First-principles data

CaScZnGa (F4̄3m) by r2SCAN meta-GGA => lattice constant a 6.957 Å, density 4.343 g/cm³, mean distance to the nearest neighbour 3.012 Å